Simulation summary

1. m-HfO2, zirconium atom occupying a hafnium lattice site paired with a carbon atom occupying an oxygen lattice site, charge +1, spin 1/2, on the O site with 3 Hf at a mean 2.08 Å, about C1 symmetry, nucleus: Hf with 6 O at 2.07 to 2.25 Å and 1 C at 2.21 Å, 2.21 Å from the atom with the most spin: HSE06 hybrid DFT (remark: the isotropic part lacks core polarization) principal component of A(¹⁷⁷Hf) with the smallest absolute value -9.93 MHz, intermediate-magnitude principal value of the ¹⁷⁷Hf hyperfine tensor -14.3 MHz, principal component of A(¹⁷⁷Hf) with the largest absolute value -15.5 MHz